DFT results

[r²SCAN] C_O defect near the interface between amorphous SiO2 and the amorphous InGaZnO4 beneath it, d_int = 2.2 Å (in a-InGaZnO4, from interface #2) (remark: one site in one model; a metastable level in HSE06; the glass itself may hold the carrier; includes a wider rearrangement of the stack; an unsure charge correction; the same calculation in HSE06 missed its lab check): transition level above valence band of amorphous InGaZnO4 (+3/+2) = 0.23 eV